First-principles data

[r2SCAN] YZr2N3 in P-3m1: density of states within about 0.4 eV of the Fermi level = 0.280 states/eV per atom
[MS0] orthorhombic Ti-Au-Zn compound TiAu2Zn2 in Cmcm, orthorhombic: density of states within about 0.4 eV of the Fermi level = 0.420 states/eV per atom
[OFR2] monoclinic Mo2Cr3C2 (molybdenum chromium carbide) in C2/m, monoclinic: density of states within about 0.4 eV of the Fermi level = 0.698 states/eV per atom
[PBEsol] orthorhombic Ti-Ta-Ru-Al compound Ti2TaRuAl4 in Pmm2, orthorhombic: density of states within about 0.4 eV of the Fermi level = 0.683 states/eV per atom
[r2SCAN] tetragonal Sr-Au-Zn compound SrAuZn3 in I4mm, tetragonal, neutral boron interstitial (B_i), 25-atom cell: density of states within about 0.4 eV of the Fermi level = 0.430 states/eV per atom
[LDA] Mg6Pd5Sn in C2/m, neutral Pd vacancy (site 3 of 3), 24-atom cell: density of states within about 0.4 eV of the Fermi level = 0.346 states/eV per atom
[LDA] Ta4AlC3 in P63/mmc: density of states within about 0.4 eV of the Fermi level = 0.314 states/eV per atom
[HSE06] rhombohedral Pt3Ag3Te8 (platinum silver telluride) in R-3m, rhombohedral, neutral platinum self-interstitial (Pt_i), 28-atom cell: density of states within about 0.4 eV of the Fermi level = 0.362 states/eV per atom
[PBEsol] tetragonal Ba2MnReO6 (barium manganese rhenium oxide) in I4/mmm, tetragonal, neutral vacant barium site (VBa), 30-atom cell: density of states within about 0.4 eV of the Fermi level = 0.344 states/eV per atom, spin polarisation near the Fermi level = -10.92 %, net spin moment of the cell = 12.27 μB, largest spin moment on one atom = 3.862 μB
[r²SCAN+SOC] tetragonal Pt-Zn-Sn compound Pt9ZnSn2 in P4/mmm, tetragonal: density of states within about 0.4 eV of the Fermi level = 0.497 states/eV per atom
[r²SCAN+rVV10] cubic Zr-Ir-Co-Zn compound ZrIrCoZn in F-43m, cubic, platinum dopant on an iridium site (PtIr), 1 in 8 (remark: doubtful: the cells may be in different spin or electronic states, so their differences needn't come from the stated change): density of states within about 0.4 eV of the Fermi level = 0.484 states/eV per atom, net spin moment of the cell = 3.224 μB
[TASK] tetragonal HfTi3C2N2 in P4mm, tetragonal, vanadium dopant on a titanium site (site 1 of 3), 1 in 12: density of states within about 0.4 eV of the Fermi level = 0.254 states/eV per atom, spin polarisation near the Fermi level = -1.76 %, net spin moment of the cell = 1.344 μB, largest spin moment on one atom = 2.007 μB
[PBEsol] La9Al3O2 in P-3m1, F substituting for O, 1 in 4: density of states within about 0.4 eV of the Fermi level = 0.973 states/eV per atom
[rev-vdW-DF2] Ta2Nb3C2N3 in P3m1, P substituting for C (next to 6 Ta), 1 in 8: density of states within about 0.4 eV of the Fermi level = 0.438 states/eV per atom
[HSE06] tetragonal Co3Se4 (cobalt selenide) in I41/amd, tetragonal, antimony dopant on a selenium site (SbSe), 1 in 16 (remark: doubtful: the cells may be in different spin or electronic states, so their differences needn't come from the stated change): density of states within about 0.4 eV of the Fermi level = 0.423 states/eV per atom
[OFR2] Sc6N5 in C2/m: density of states within about 0.4 eV of the Fermi level = 0.208 states/eV per atom
[LDA] Cu5SnAs in P4/mmm, Pb substituting for As, 1 in 4: density of states within about 0.4 eV of the Fermi level = 0.297 states/eV per atom
[HISS+SOC] AlB2-type BaGa2 in P6/mmm, hexagonal, neutral vacant barium site (VBa), 24-atom cell: density of states within about 0.4 eV of the Fermi level = 0.466 states/eV per atom
[PBEsol] hexagonal Y-Pt-Ni compound YPt2Ni3 in P6/mmm, hexagonal, neutral nickel-on-platinum antisite defect (NiPt), 36-atom cell: density of states within about 0.4 eV of the Fermi level = 1.083 states/eV per atom, spin polarisation near the Fermi level = -12.99 %, largest spin moment on one atom = 0.261 μB
[HSE06] Ba2Sr3Ga5Sn in P-6m2, neutral H interstitial, 33-atom cell: density of states within about 0.4 eV of the Fermi level = 0.254 states/eV per atom
[PBEsol] hexagonal Lu-Rh compound Lu5Rh3 in P63/mcm, hexagonal, neutral vacant lutetium site (VLu) (8-fold site), 32-atom cell: density of states within about 0.4 eV of the Fermi level = 0.617 states/eV per atom
[LDA] triclinic Y6GeP2Se3 in P-1, triclinic: density of states within about 0.4 eV of the Fermi level = 0.289 states/eV per atom
[PBEsol] triclinic Hf2Ta3Mo3C8 (hafnium tantalum molybdenum carbide) in P1, triclinic: density of states within about 0.4 eV of the Fermi level = 0.326 states/eV per atom
[BEEF-vdW] Sr2CaAg2 in P4/mbm, neutral Ag-on-Ca antisite, 30-atom cell: density of states within about 0.4 eV of the Fermi level = 0.660 states/eV per atom